DFT results

GaAl2As3 [No. 44], (100) slab, 6.1 Å film
functional: PBE+D3(BJ)
ionization energy: 5.2 eV